Simulation summary

Pb2ZrTiO6 (Imm2), +1.5% shear strain between [001] and [010]
functional: DFT-r2SCAN
orientationally averaged effective hole mass (harmonic average): 0.579 m0
E_strain: -0.195 meV atom⁻¹
shear stress: 0.454 GPa

Mo2S3Se (P3m1), -3% uniaxial strain along [0001], other dimensions held
functional: GFN1-xTB (tight binding)
remark: doubtful: it relaxed to a cell whose proportions differ from the given one's by over 8%
orientationally averaged effective hole mass (harmonic average): 1.026 m0
E_strain: 4.921 meV atom⁻¹
applied uniaxial stress (σ > 0 for tension): -3.120 GPa

beta-Si3N4, +2.25% shear strain between [11-20] and [1-100]
functional: GFN1-xTB (tight binding)
orientationally averaged effective hole mass (harmonic average): 1.703 m0
E_strain: 1.436 meV atom⁻¹
shear stress: 1.803 GPa

InGa5N6 (Cm), +2% biaxial strain in the (001) plane
functional: DFT-PBE
orientationally averaged effective hole mass (harmonic average): 0.294 m0
E_strain: 8.775 meV atom⁻¹
mean biaxial stress (tension positive): 5.606 GPa

SiAs2O7 (P63/m), on the lattice of SiP2O7
functional: DFT-PBE
remark: doubtful
orientationally averaged effective hole mass (harmonic average): 3.410 m0

TiSi2O6 (C222)
functional: DFT-PBE
orientationally averaged effective hole mass (harmonic average): 2.020 m0

BaSrTi2O6 (Amm2), at 2 GPa
functional: DFT-r2SCAN
orientationally averaged effective hole mass (harmonic average): 1.200 m0

HfTi3O8 (R-3m), on the lattice of HfZr3O8
functional: DFT-PBEsol
orientationally averaged effective hole mass (harmonic average): 0.625 m0

Ba3ZrSn2O9 (Cmmm)
functional: DFT-PBEsol
remark: doubtful
orientationally averaged effective hole mass (harmonic average): 1.092 m0

Li4TaBiNb2O12 (R3), +3% uniaxial strain along [0001], other dimensions held
functional: DFT-PBEsol
orientationally averaged effective hole mass (harmonic average): 2.108 m0
E_strain: 7.061 meV atom⁻¹
applied uniaxial stress (σ > 0 for tension): 6.897 GPa

Ge2SiN4 (Pm), +3% biaxial strain in the (001) plane, other dimensions held
functional: DFT-PBEsol
remark: doubtful
orientationally averaged effective hole mass (harmonic average): 1.338 m0
E_strain: 29.50 meV atom⁻¹

CdPbSe2 (R-3m)
functional: WC
remark: doubtful: the gap is so narrow that the bands may be inverted
orientationally averaged effective hole mass (harmonic average): 0.404 m0